DFT results

[HSE06+SOC] monoclinic AlCs3Ge2O7 (C2/c), free carriers (electrons): Seebeck coefficient at 900 K (doping 1e+18 per cm³) = -522 μV/K, Seebeck coefficient at 900 K (doping 1e+19 per cm³) = -326 μV/K, Seebeck coefficient at 900 K (doping 1e+20 per cm³) = -146 μV/K
[HSE06+SOC] monoclinic GaBa2GeN (P2_1/m): undoped conductivity over relaxation time (third, 300 K) = 0.00067 ×10¹⁸ per Ω m s, undoped conductivity over relaxation time (third, 600 K) = 0.065 ×10¹⁸ per Ω m s, undoped conductivity over relaxation time (third, 900 K) = 0.36 ×10¹⁸ per Ω m s
[r2SCAN] monoclinic Na2MnTiS4 (sodium manganese titanium sulfide) (P2/m): rms displacement at 298 K (Na, a) = 0.130 Å, rms displacement at 298 K (Na, b) = 0.124 Å, rms displacement at 298 K (Na, c) = 0.122 Å, rms displacement at 298 K (Mn, a) = 0.109 Å, rms displacement at 298 K (Mn, b) = 0.093 Å, rms displacement at 298 K (Mn, c) = 0.115 Å
[r2SCAN] triclinic Gd2W2O9 (gadolinium tungsten oxide) (P-1), 600 K: median free path (heat carriers) = 9.6 nm, median speed (heat carriers) = 2.4 km/s, median lifetime (heat carriers) = 3.5 ps